First-principles data

Formula  Method  Remark  0 K thermochemical threshold energy [eV]
gas-phase ion-pair formation e⁻ + GaMe2(NHMe) → GaMe(NHMe)⁺ + CH3⁻ + e⁻  PBE0-D3(BJ)//ωB97X-D3(BJ)  not checked against measurements  9.42
gas-phase dissociative ionization e⁻ + GeMe(NH2)2 → GeMe(NH2) + NH2⁺ + 2 e⁻  CCSD(T)//ωB97X-D3(BJ)  not checked against measurements  13.00
the gas-phase dissociative electron attachment e⁻ + Ta(iPr)Cl4 → TaCl4⁻ + iPr  PBE0-D3(BJ)//ωB97X-D3(BJ)  not checked against measurements; a ground state's spin is unsure  0.23
gas-phase ion-pair formation e⁻ + Sb(NMe2)3 → Sb(NMe2)2⁺ + NMe2⁻ + e⁻  B2GP-PLYP-D3(BJ)//ωB97X-D3(BJ)  not checked against measurements  7.78
the gas-phase dissociative electron attachment e⁻ + TaO2F → TaO2 + F⁻  r2SCAN-D4//ωB97X-D3(BJ)  not checked against measurements  2.69
the gas-phase ion-pair formation e⁻ + GeCl2(OMe) → GeCl(OMe)⁺ + Cl⁻ + e⁻  B2GP-PLYP-D3(BJ)//ωB97X-D3(BJ)  not checked against measurements  7.92
gas-phase ion-pair formation e⁻ + BH(NMe2)2 → BH(NMe2)⁺ + NMe2⁻ + e⁻  PBE0-D3(BJ)//ωB97X-D3(BJ)  not checked against measurements  10.73
gas-phase dissociative ionization e⁻ + SnCpMe3 → SnMe3⁺ + Cp + 2 e⁻  ωB97M-V//ωB97X-D3(BJ)  not checked against measurements  8.74